First-principles data

KU2O6 in F-43m, no. 216 was studied in DFT-HSE06, where its sizes of the largest moments within atomic spheres (U) equals 0.89 μB.
Mg2RhZn6 in P42/mnm was studied in DFT-r2SCAN, where its formation energy equals -0.19 eV per atom.
Within r2SCAN+rVV10, Rb2Y2NpSe6 in C2/m, no. 12 is found to have an elastic constant (C46) of 6.3 GPa.
Within DFT-r2SCAN, TlAg2GaS4 in I-4, no. 82 is found to have an electron mass (in the ab plane) of 0.13 m_e and an electron mass (along c) of 0.12 m_e.